With PBE+D3(BJ), we obtain for rhombohedral CuHFCl [R3m] (-1% biaxial strain in the (0001) plane) a cell volume per atom of 17.1 A^3/atom.